{"formula": "Ia-3 In2O3 with 9.5×10²⁰ Ta atoms/cm³ occupying 3.12% of the In positions", "case": "r2SCAN cell dimensions of the dopant-free crystal, periodic neutral dopants on 6-coordinate sites with O ligands, local point group 2, spin-orbit effects excluded", "xc": "r2SCAN meta-GGA", "remark": "not checked against measurements; another form is close in energy, and other methods may prefer it", "mean energy of the lowest Ta d level in the conduction band (above the valence band edge) [eV]": 4.24, "bottom of the lowest Ta d level in the conduction band (above the valence band edge) [eV]": 3.99, "top of the lowest Ta d level in the conduction band (above the valence band edge) [eV]": 4.37, "filling of the lowest Ta d level in the conduction band [%]": 0.0, "share on Ta of the lowest Ta d level in the conduction band [%]": 53}
{"formula": "tantalum-doped SnO2 (space group P42/mnm) with 4.17% of the tin substituted (1.1×10²¹ dopant atoms/cm³)", "case": "periodic dopants in the neutral charge state, lattice vectors of the r2SCAN-relaxed undoped host, spin-orbit effects omitted", "xc": "TASK on r²SCAN geometries", "remark": "not checked against measurements", "mean energy of the lowest Ta d level in the conduction band (above the valence band edge) [eV]": 4.14, "bottom of the lowest Ta d level in the conduction band (above the valence band edge) [eV]": 4.08, "top of the lowest Ta d level in the conduction band (above the valence band edge) [eV]": 4.31, "filling of the lowest Ta d level in the conduction band [%]": 0.0, "share on Ta of the lowest Ta d level in the conduction band [%]": 60}